Simulation summary

We ran r2SCAN+rVV10 with HSE06 band edges on sulfur-site oxygen in AuAsS [#29] (growth conditions giving the lowest defect formation energy) and found that its ΔE_f(q = 0) with the Fermi energy at the VBM is 1.23 eV, its ΔE_f(q = -1) with the Fermi energy at the VBM is 2.49 eV and its ΔE_f(q = -2) with the Fermi energy at the VBM is 3.16 eV.

When interstitial hydrogen in ordered Ga0.25Al0.75N [#8] (growth conditions giving the lowest defect formation energy) is calculated with r2SCAN with HSE06 band edges, the ΔE_f(q = +1) with the Fermi energy at the VBM is -0.12 eV, the ΔE_f(q = 0) with the Fermi energy at the VBM is 3.60 eV and the ΔE_f(q = -1) with the Fermi energy at the VBM is 5.82 eV.